Relaxed structures from a DFT study of Na on Zn's site at the Se core of the 30° Shockley partial in ZnSe (F-43m)

They can include metastable forms and reference structures, such as a clean host or a free molecule. Learned potentials proposed many of the starting structures, and made any amorphous part.

The defect in the dipole's cell (NaSe288Zn287, charge +1), relaxed in r2SCAN:
576
Lattice="21.4935 -19.6491 0.9503 20.2659 19.6491 -1.1305 0 0 16.0278" pbc="T T T"
Se 10.991 9.413 -0.539
Zn 13.326 10.181 -0.452
Zn 27.236 10.252 -0.517
Se 27.238 12.685 -0.478
Zn 24.955 6.975 -0.41
Se 17.986 9.378 -0.381
Se 24.937 9.415 -0.429
Zn 20.295 10.201 -0.375
Se 13.355 12.661 -0.44
Se 20.308 12.656 -0.354
Zn 15.684 13.458 -0.367
Zn 22.619 13.488 -0.381
Zn 22.733 3.69 -0.265
Se 22.665 6.135 -0.35
Zn 17.987 6.918 -0.349
Se 22.649 15.937 -0.313
Zn 18.071 16.756 -0.271
Se 13.631 2.678 -0.186
Se 20.452 2.856 -0.24
Zn 15.834 3.631 -0.235
Se 25.251 -0.421 -0.064
Zn 20.646 0.415 -0.064
Zn 27.494 0.468 -0.088
Se 18.372 -0.428 -0.033
Zn 13.92 0.322 0.029
Se 23.125 -3.681 0.101
Zn 18.493 -2.874 0.109
Zn 25.433 -2.878 0.123
Se 16.211 -3.728 0.193
Se 30.204 -3.62 0.231
Zn 30.185 -6.124 0.318
Zn 11.622 -3.039 0.309
Se 13.948 -7.02 0.379
Zn 9.291 -6.175 0.556
Se 9.304 -3.745 0.626
Zn 32.557 -2.916 0.572
Se 37.23 -3.723 0.658
Zn 4.694 -2.87 0.773
Se 39.687 -0.431 0.8
Se 4.749 -0.423 0.902
Se 32.77 -0.418 0.854
Zn 9.281 0.393 0.851
Zn 37.409 0.411 0.853
Zn 2.491 0.433 0.962
Se 37.57 2.86 1.058
Se 9.845 2.771 1.196
Zn 5.053 3.692 1.192
Zn 33.079 3.791 1.202
Se 33.063 6.206 1.275
Zn 7.511 6.898 1.339
Zn 30.743 0.669 1.404
Se 30.751 3.034 1.453
Se 12.161 6.016 1.489
Zn 28.41 7.03 1.461
Se 28.408 9.454 1.474
Zn 26.084 13.508 1.54
Zn 12.276 3.51 1.612
Se 26.132 6.163 1.59
Zn 14.477 6.863 1.587
Se 14.487 9.346 1.559
Se 21.468 9.398 1.626
Zn 16.804 10.171 1.616
Zn 23.771 10.229 1.583
Se 16.834 12.639 1.636
Se 23.777 12.673 1.609
Se 23.906 2.862 1.749
Zn 26.165 3.729 1.665
Se 19.191 6.122 1.661
Zn 21.49 6.949 1.652
Zn 19.153 13.466 1.654
Se 19.203 15.925 1.725
Zn 21.523 16.769 1.705
Se 17.03 2.837 1.784
Zn 19.307 3.673 1.775
Se 28.709 -0.404 1.941
Zn 24.08 0.42 1.927
Se 21.805 -0.419 1.955
Zn 17.196 0.397 1.955
Se 24.202 -16.768 2.1
Zn 19.626 -15.948 2.127
Se 19.648 -3.689 2.125
Se 26.64 -3.67 2.147
Zn 21.946 -2.869 2.097
Se 14.94 -0.501 2.062
Se 19.695 -13.497 2.205
Se 26.645 -13.498 2.196
Zn 22.017 -12.671 2.174
Se 22.037 -10.215 2.205
Zn 24.359 -9.405 2.209
Se 24.354 -6.941 2.188
Zn 19.702 -6.139 2.192
Zn 26.674 -6.145 2.228
Zn 15.033 -2.932 2.195
Zn 28.962 -2.892 2.191
Zn 15.124 -12.66 2.3
Se 29.012 -10.261 2.291
Zn 17.421 -9.406 2.259
Se 17.397 -6.963 2.258
Se 31.348 -6.94 2.345
Se 12.744 -3.751 2.34
Se 15.111 -10.23 2.354
Zn 31.327 -9.427 2.395
Zn 12.762 -6.178 2.367
Zn 10.459 -9.399 2.489
Se 10.449 -6.971 2.543
Zn 33.689 -6.184 2.508
Se 33.735 -3.7 2.578
Zn 8.143 -2.817 2.631
Se 5.846 -3.708 2.739
Zn 36.088 -2.908 2.666
Se 8.267 -0.44 2.847
Se 36.235 -0.44 2.844
Zn 40.837 0.414 2.821
Zn 6.031 0.378 2.859
Zn 33.992 0.46 2.88
Se 1.355 -0.422 2.956
Se 6.266 2.844 3.148
Zn 36.468 3.713 3.075
Se 34.145 2.887 3.185
Zn 8.676 3.502 3.25
Se 8.673 6.023 3.338
Zn 31.909 7.024 3.295
Se 11.001 9.357 3.446
Zn 29.556 3.83 3.473
Se 29.589 6.238 3.451
Zn 10.996 6.863 3.47
Zn 27.238 10.261 3.489
Se 27.241 12.692 3.528
Se 15.687 6.099 3.615
Zn 24.957 6.98 3.598
Se 17.985 9.378 3.624
Se 24.94 9.419 3.579
Zn 13.325 10.165 3.553
Zn 20.296 10.205 3.63
Se 13.352 12.645 3.564
Zn 15.681 13.451 3.64
Zn 22.627 13.495 3.62
Se 13.463 2.787 3.688
Se 27.337 2.895 3.674
Zn 15.758 3.639 3.723
Se 22.669 6.137 3.659
Zn 17.999 6.918 3.655
Se 20.314 12.66 3.651
Se 22.672 15.945 3.69
Zn 18.07 16.75 3.738
Se 11.481 -0.528 3.791
Se 20.472 2.852 3.791
Zn 22.748 3.693 3.753
Se 25.253 -0.419 3.949
Zn 20.63 0.407 3.945
Zn 27.496 0.471 3.921
Se 18.351 -0.428 3.978
Zn 13.682 0.333 4.027
Se 20.746 -16.782 4.123
Zn 23.07 -15.942 4.104
Se 23.125 -3.68 4.114
Zn 18.47 -2.871 4.122
Zn 25.433 -2.877 4.131
Se 23.16 -13.486 4.173
Zn 18.561 -12.67 4.218
Zn 25.491 -12.671 4.189
Se 25.521 -10.207 4.216
Zn 20.882 -9.401 4.212
Se 20.865 -6.948 4.199
Se 27.862 -6.936 4.242
Zn 23.177 -6.138 4.185
Se 16.182 -3.712 4.213
Se 30.204 -3.619 4.238
Se 16.242 -13.495 4.295
Se 18.567 -10.223 4.259
Zn 27.853 -9.417 4.272
Zn 16.228 -6.15 4.265
Zn 30.184 -6.122 4.327
Zn 13.945 -9.401 4.36
Se 13.922 -6.968 4.372
Zn 11.573 -2.847 4.359
Se 11.627 -10.2 4.476
Zn 9.283 -6.126 4.559
Se 9.276 -3.706 4.619
Zn 32.557 -2.917 4.579
Se 37.229 -3.73 4.665
Zn 4.723 -2.853 4.757
Se 39.686 -0.437 4.817
Se 4.819 -0.402 4.866
Se 32.77 -0.418 4.861
Zn 2.543 0.431 4.948
Zn 37.409 0.406 4.864
Se 37.569 2.855 5.064
Zn 5.1 3.695 5.13
Zn 33.081 3.799 5.21
Se 9.893 2.788 5.34
Se 33.064 6.216 5.282
Zn 7.508 6.918 5.303
Zn 30.747 0.675 5.41
Se 30.754 3.041 5.461
Se 12.179 6.095 5.516
Zn 28.411 7.034 5.468
Se 28.408 9.46 5.481
Zn 26.088 13.518 5.54
Zn 10.232 0.32 5.641
Zn 12.21 3.624 5.594
Se 26.133 6.165 5.598
Zn 14.502 6.899 5.606
Se 14.498 9.371 5.57
Se 21.467 9.398 5.632
Zn 16.817 10.183 5.625
Zn 23.771 10.233 5.588
Se 16.842 12.649 5.643
Se 23.781 12.679 5.615
Zn 26.17 3.73 5.676
Se 19.185 6.123 5.671
Zn 21.487 6.948 5.66
Zn 19.163 13.473 5.66
Se 19.218 15.932 5.73
Zn 21.541 16.776 5.705
Se 16.966 2.848 5.753
Se 23.912 2.859 5.764
Zn 19.261 3.673 5.765
Se 28.714 -0.399 5.948
Zn 24.069 0.416 5.936
Se 14.895 -0.43 6.038
Se 21.79 -0.421 5.968
Zn 17.165 0.407 5.956
Se 24.239 -16.765 6.084
Zn 19.62 -15.949 6.132
Se 19.635 -3.686 6.136
Zn 21.936 -2.871 6.106
Se 19.696 -13.5 6.21
Se 26.649 -13.491 6.183
Zn 22.016 -12.669 6.18
Se 22.04 -10.214 6.211
Zn 24.359 -9.401 6.215
Se 24.356 -6.939 6.193
Zn 19.696 -6.135 6.202
Zn 26.675 -6.141 6.23
Se 26.644 -3.667 6.152
Zn 14.994 -2.867 6.198
Zn 28.964 -2.886 6.196
Zn 15.119 -12.633 6.308
Se 29.013 -10.248 6.277
Zn 17.416 -9.397 6.268
Se 17.388 -6.954 6.268
Se 31.353 -6.957 6.342
Se 15.098 -10.197 6.361
Zn 31.341 -9.451 6.383
Zn 12.754 -6.144 6.379
Se 12.716 -3.718 6.35
Zn 10.457 -9.387 6.492
Se 10.446 -6.959 6.539
Zn 33.689 -6.19 6.513
Se 33.734 -3.705 6.583
Zn 8.157 -2.846 6.649
Se 5.848 -3.691 6.745
Zn 36.087 -2.912 6.672
Zn 40.865 0.411 6.822
Se 8.215 -0.411 6.86
Se 36.232 -0.443 6.853
Zn 5.969 0.472 6.855
Zn 33.991 0.461 6.885
Se 1.395 -0.415 6.951
Se 6.253 2.904 7.141
Zn 36.47 3.712 7.079
Se 34.146 2.888 7.19
Zn 8.645 3.667 7.253
Se 8.654 6.134 7.334
Zn 31.911 7.034 7.302
Zn 29.559 3.835 7.481
Se 29.592 6.244 7.458
Zn 11.001 6.895 7.509
Se 11.004 9.384 7.458
Zn 27.236 10.262 7.495
Se 27.236 12.696 7.534
Se 13.444 2.844 7.632
Se 15.687 6.115 7.632
Zn 24.953 6.978 7.604
Se 17.987 9.384 7.634
Se 24.938 9.419 7.585
Zn 13.331 10.176 7.569
Zn 20.299 10.208 7.637
Se 13.357 12.655 7.573
Zn 15.687 13.455 7.648
Zn 22.631 13.5 7.627
Se 27.342 2.896 7.683
Zn 15.754 3.658 7.728
Se 22.663 6.134 7.666
Zn 17.999 6.925 7.668
Se 20.318 12.664 7.659
Se 22.68 15.952 7.698
Zn 18.076 16.753 7.741
Se 20.445 2.85 7.781
Zn 22.728 3.688 7.754
Se 11.463 -0.442 7.899
Zn 27.498 0.472 7.927
Se 18.31 -0.421 7.989
Se 25.257 -0.421 7.951
Zn 13.7 0.426 8.011
Zn 20.599 0.406 7.953
Se 20.753 -16.784 8.119
Zn 23.077 -15.944 8.08
Se 23.13 -3.684 8.116
Zn 18.45 -2.865 8.128
Zn 25.436 -2.879 8.137
Se 23.165 -13.488 8.173
Zn 18.564 -12.673 8.222
Zn 25.495 -12.671 8.184
Se 25.523 -10.207 8.217
Zn 20.887 -9.405 8.218
Se 20.871 -6.952 8.2
Se 27.863 -6.93 8.243
Zn 23.182 -6.141 8.193
Se 16.151 -3.689 8.211
Se 30.205 -3.616 8.239
Se 16.245 -13.496 8.29
Se 18.573 -10.227 8.257
Zn 27.853 -9.41 8.267
Zn 16.214 -6.131 8.268
Zn 30.186 -6.118 8.319
Zn 11.537 -2.827 8.331
Zn 13.936 -9.364 8.374
Se 13.899 -6.921 8.4
Se 11.626 -10.187 8.482
Zn 9.285 -6.151 8.556
Se 9.277 -3.721 8.63
Zn 32.558 -2.915 8.582
Se 37.235 -3.726 8.671
Zn 4.73 -2.847 8.762
Se 39.693 -0.433 8.813
Se 4.857 -0.394 8.885
Se 32.769 -0.417 8.866
Zn 9.425 0.437 8.904
Zn 37.414 0.41 8.865
Zn 2.564 0.426 8.962
Se 37.576 2.858 9.067
Zn 5.036 3.711 9.113
Zn 33.081 3.796 9.215
Se 9.773 2.85 9.288
Se 33.065 6.212 9.284
Zn 7.486 6.965 9.324
Zn 30.745 0.673 9.416
Se 30.755 3.038 9.467
Se 12.151 6.051 9.532
Zn 28.411 7.037 9.473
Se 28.41 9.463 9.486
Zn 12.184 3.542 9.6
Se 26.132 6.166 9.603
Zn 14.47 6.877 9.628
Se 14.489 9.358 9.582
Se 21.466 9.396 9.638
Zn 16.808 10.175 9.636
Zn 23.77 10.231 9.595
Se 23.779 12.678 9.623
Zn 26.086 13.513 9.551
Se 16.955 2.841 9.748
Zn 26.164 3.731 9.679
Se 19.181 6.116 9.679
Zn 21.482 6.944 9.667
Se 16.84 12.643 9.651
Zn 19.159 13.47 9.667
Se 19.214 15.929 9.736
Zn 21.535 16.773 9.711
Se 23.905 2.86 9.764
Zn 19.251 3.663 9.768
Zn 24.075 0.418 9.935
Se 21.8 -0.424 9.954
Se 28.713 -0.403 9.954
Zn 17.1 0.4 9.97
Se 24.203 -16.767 10.079
Zn 19.632 -15.951 10.135
Se 19.643 -3.692 10.123
Zn 21.942 -2.873 10.105
Se 14.799 -0.439 10.071
Se 19.701 -13.501 10.215
Se 26.639 -13.48 10.189
Zn 22.023 -12.674 10.184
Se 22.045 -10.218 10.218
Zn 24.366 -9.406 10.224
Se 24.36 -6.943 10.202
Zn 19.703 -6.141 10.2
Zn 26.68 -6.145 10.24
Se 26.645 -3.67 10.16
Zn 14.977 -2.871 10.21
Zn 28.967 -2.891 10.204
Zn 15.123 -12.65 10.303
Se 15.109 -10.217 10.341
Se 29.005 -10.211 10.284
Zn 17.424 -9.405 10.265
Se 17.397 -6.963 10.251
Se 31.351 -6.924 10.344
Zn 31.331 -9.407 10.381
Zn 12.725 -6.066 10.407
Se 12.645 -3.601 10.419
Zn 10.462 -9.384 10.501
Zn 33.693 -6.176 10.519
Se 10.442 -6.95 10.552
Se 33.737 -3.694 10.588
Zn 8.169 -2.903 10.666
Zn 36.091 -2.905 10.677
Se 5.848 -3.691 10.759
Zn 40.857 0.415 10.823
Se 8.317 -0.459 10.875
Se 1.384 -0.417 10.947
Se 36.235 -0.437 10.855
Zn 6.018 0.432 10.902
Zn 33.992 0.461 10.89
Se 6.146 2.88 11.116
Zn 36.474 3.711 11.083
Se 34.148 2.888 11.196
Zn 8.478 3.692 11.204
Se 8.64 6.154 11.327
Zn 31.908 7.019 11.306
Se 10.991 9.433 11.443
Zn 29.555 3.828 11.486
Se 29.588 6.237 11.463
Zn 10.995 6.951 11.506
Zn 27.233 10.251 11.501
Se 27.229 12.685 11.545
Se 13.399 2.774 11.621
Se 15.67 6.084 11.64
Zn 24.952 6.975 11.609
Se 17.983 9.372 11.64
Se 24.934 9.415 11.592
Zn 13.328 10.189 11.575
Zn 20.293 10.2 11.643
Se 13.357 12.668 11.578
Zn 22.624 13.493 11.635
Se 27.336 2.892 11.687
Zn 15.68 3.61 11.708
Se 22.663 6.133 11.672
Zn 17.977 6.907 11.672
Se 20.313 12.657 11.665
Zn 15.687 13.462 11.653
Se 22.666 15.945 11.705
Zn 18.074 16.756 11.746
Se 20.447 2.851 11.781
Zn 22.729 3.688 11.757
Se 18.347 -0.43 11.95
Zn 20.627 0.408 11.936
Zn 27.496 0.468 11.933
Se 25.254 -0.423 11.956
Se 20.754 -16.782 12.131
Zn 23.081 -15.945 12.101
Se 23.128 -3.684 12.121
Zn 18.474 -2.873 12.117
Zn 25.436 -2.881 12.144
Zn 13.799 0.466 12.148
Se 23.165 -13.49 12.185
Zn 18.566 -12.674 12.227
Zn 25.497 -12.676 12.202
Se 25.527 -10.211 12.232
Zn 20.888 -9.407 12.224
Se 20.87 -6.953 12.205
Zn 23.183 -6.143 12.199
Se 16.187 -3.725 12.174
Se 16.245 -13.497 12.294
Se 18.572 -10.227 12.262
Zn 13.946 -9.418 12.349
Zn 27.857 -9.409 12.292
Se 13.926 -6.983 12.344
Se 27.864 -6.93 12.258
Zn 16.235 -6.166 12.259
Zn 30.188 -6.12 12.337
Se 30.206 -3.616 12.25
Se 11.625 -10.204 12.484
Zn 9.279 -6.178 12.579
Zn 11.564 -2.98 12.558
Zn 32.559 -2.913 12.591
Se 9.259 -3.743 12.674
Se 37.233 -3.72 12.677
Zn 4.713 -2.858 12.78
Se 39.69 -0.431 12.816
Se 4.819 -0.405 12.884
Se 32.77 -0.415 12.873
Zn 37.411 0.411 12.872
Zn 2.533 0.429 12.958
Zn 9.19 0.428 12.976
Se 37.574 2.859 13.076
Se 9.469 2.783 13.191
Zn 5.056 3.692 13.166
Zn 33.08 3.793 13.221
Se 11.506 -0.551 13.278
Se 33.063 6.208 13.292
Zn 7.497 6.935 13.344
Zn 30.744 0.671 13.422
Se 30.753 3.036 13.473
Se 12.155 6.221 13.501
Zn 28.407 7.023 13.481
Se 28.401 9.447 13.493
Se 26.128 6.159 13.609
Zn 14.46 6.924 13.614
Se 14.512 9.4 13.584
Se 21.462 9.393 13.646
Zn 16.824 10.198 13.639
Zn 23.765 10.222 13.603
Se 23.766 12.666 13.632
Zn 26.072 13.49 13.565
Se 16.962 2.845 13.746
Zn 26.163 3.725 13.685
Se 19.181 6.12 13.683
Zn 21.481 6.943 13.673
Se 16.846 12.66 13.657
Zn 19.164 13.478 13.673
Se 19.21 15.935 13.743
Zn 21.529 16.777 13.721
Se 23.904 2.858 13.768
Zn 19.253 3.67 13.766
Zn 24.072 0.415 13.941
Na 11.991 3.509 13.854
Se 15.023 -0.497 14.038
Se 21.794 -0.42 13.961
Se 28.711 -0.404 13.961
Zn 17.264 0.424 13.965
Se 24.207 -16.769 14.105
Zn 19.63 -15.949 14.146
Se 19.643 -3.691 14.129
Zn 21.943 -2.87 14.111
Se 19.699 -13.499 14.224
Se 26.644 -13.496 14.206
Zn 22.022 -12.674 14.195
Se 22.043 -10.218 14.227
Zn 24.365 -9.408 14.235
Se 24.358 -6.944 14.211
Zn 19.702 -6.141 14.206
Se 26.643 -3.671 14.169
Zn 15.076 -2.941 14.201
Zn 28.965 -2.891 14.213
Zn 15.122 -12.653 14.311
Se 15.104 -10.22 14.35
Se 29.011 -10.233 14.305
Zn 17.42 -9.41 14.272
Se 17.396 -6.967 14.261
Zn 26.678 -6.147 14.253
Zn 31.34 -9.43 14.404
Se 31.352 -6.938 14.361
Zn 12.787 -6.304 14.398
Se 12.828 -3.885 14.396
Zn 10.453 -9.422 14.509
Zn 33.691 -6.179 14.529
Se 10.447 -6.994 14.558
Se 33.736 -3.696 14.597
Zn 8.117 -2.927 14.712
Zn 36.089 -2.906 14.685
Se 5.81 -3.721 14.773
Zn 40.848 0.415 14.831
Se 8.096 -0.487 14.909
Se 36.235 -0.437 14.863
Zn 33.991 0.46 14.899
Se 1.373 -0.414 14.955
Zn 5.864 0.439 14.951
Zn 36.471 3.711 15.092
Se 6.152 2.871 15.2
Se 34.146 2.887 15.204
Zn 8.524 3.626 15.252
Zn 31.907 7.013 15.316
Se 8.652 6.101 15.354
Zn 29.554 3.825 15.493
Se 29.587 6.233 15.471
Zn 11.003 6.928 15.482
Se 15.685 6.092 15.628
Se 11.612 -0.602 15.717
Se 27.335 2.891 15.694
Se 20.751 -16.781 16.143
Zn 23.078 -15.944 16.121
Se 23.165 -13.489 16.195
Zn 18.562 -12.673 16.236
Zn 25.5 -12.685 16.215
Se 25.526 -10.217 16.241
Zn 20.883 -9.404 16.23
Se 20.865 -6.95 16.214
Zn 23.178 -6.14 16.205
Se 16.242 -13.496 16.305
Se 18.567 -10.225 16.273
Zn 27.859 -9.425 16.306
Se 27.863 -6.941 16.269
Zn 16.242 -6.169 16.277
Zn 13.955 -9.446 16.384
Se 11.626 -10.211 16.498
